Task: estimate the PBE0-D3(BJ) result for the gas-phase reaction BMe2(NHEt) → BMe2(NH2) + C2H4 (remark: not checked against measurements).
Answer: enthalpy of activation, ΔH‡, at T = 298 K for one step 347.2 kJ mol⁻¹ and ΔS^‡ for one step at 298 K, 1 bar 0 J/(mol K)

Q: What does r²SCAN-D4//ωB97X-D3(BJ) give for the gas-phase reaction Si(CH3)3(NHSi(CH3)3) + Si(OH)2(OSiH3)2 → Si(CH3)3(OSi(OH)(OSiH3)2) + Si(CH3)3(NH2) (second reactant: a molecular model of a geminal silanol; surface modeled: silica) (remark: not checked against measurements)?
A: The enthalpic barrier at 298 K from infinitely separated reactants along the singlet reaction path is 51.6 kJ mol⁻¹.